barium strontium titanium oxide Ba₂SrTi₃O₉ (space group No. 99), (001) in-plane biaxial strain of +0.8%
functional: DFT-PBEsol
lattice constant a: 3.968 Å
lattice constant c: 11.87 Å
density: 5.775 g/cm³
mean distance to the nearest neighbour: 2.096 Å
shortest distance from O to its first shell of neighbours: 1.844 Å
longest distance from O to its first shell of neighbours: 1.987 Å

L10 NiPt
functional: revPBE
magnetic moment: 0.55 μB/atom
experiment: NiPt (disordered, Fm-3m): saturation moment per atom = 0.25 μB (disordered, vibrating sample magnetometer)

CdZnS2 (space group P3m1), +4.5% biaxial strain in the (0001) plane
functional: PET-MAD-S 1.6 (machine-learned potential)
volume: 23.6 Å³/atom

AlAsPTl (space group No. 160)
functional: PET-OMat-S (machine-learned potential)
volume: 25.9 Å³/atom

HfS₂Se₂Ti, isolated sheet, uniaxially strained by +1.6% along a shortest lattice vector
functional: DFT-PBE
electron affinity: 5.38 eV

KNCO (space group R3m)
functional: GLLB-SC
remark: doubtful
hole mass (harmonic mean over directions): 3.356 m_e

zabuyelite (dilithium carbonate) (space group No. 15), (100) biaxial strain, ε∥ = -2.25%, ε⊥ = 0
functional: DFT-PBE
static dielectric constant: 5.4
experiment: unstrained Li2CO3 (C2/c): static permittivity = 4.9 (291 K, at 0.2 MHz)

lead aluminum zirconium oxide PbAl₂ZrO₆ (space group No. 121)
functional: CHGNet 0.3.0+D3(BJ) (machine-learned potential)
volume: 10.4 Å³/atom